compound, case, functional, ground-state q_Bader(Zr) [e], Zr Bader charge variation ΔQ with respect to the perfect lattice [e]
baddeleyite (ZrO2), "hydrogen–fluorine complex (H(i)–F(i)), charge 0, atom: Zr with 7 O at 2.06 to 2.37 Å and 1 F at 2.35 Å, 2.4 Å from the defect", r²SCAN, 2.68, 0.02